Calculations on NiClI (R3m) (pressurized to 4 GPa) with PBE+D3(BJ) yield a largest atomic spin magnetic moment of 1.237 Bohr magnetons. Calculations on InBNSb (R3m) (+0.75% uniaxial strain along [11-20]) with SevenNet-l3i5 (machine-learned potential) yield an atomic volume of 18.5 A^3/atom. Calculations on Si (C2/m) ([100] axis strained uniaxially by +1.2%) with optB88-vdW yield a direction-averaged hole mass m_h (harmonic mean) of 0.255 m₀. Experiment gives unstrained Si (phase not stated) a hole mass of 0.16 m_e (smallest effective mass). Calculations on ordered ZrSn₀.₅Si₀.₅O₄ (I4̄m2) ((001) in-plane biaxial strain of +2%) with PBEsol yield a conduction-band effective mass of 0.72 m₀. Calculations on wurtzite SiGe (P63mc) with r2SCAN yield an atomic volume of 21.3 A^3/atom. Calculations on Y3O4Cl (P4/mmm) with MACE-MPA-0 (machine-learned potential) yield a formation energy per atom of -3.36 eV atom⁻¹. Calculations on Cs₂LiSbCl₆ (P4/mmm) (ordered, space group P4/mmm, 33% unlike pairs) with PBEsol yield a configurational energy (Fm3̄m ordering taken as zero) of 60.67 meV atom⁻¹. Calculations on AgAu2Ga (F-43m) with PBEsol yield a D_calc of 14.19 g cm⁻³, a ⟨d_NN⟩ of 2.790 Å, a cell parameter a of 6.443 Å and a mean distance d_avg of the 8 nearest atoms from the Ga site of 2.790 Å.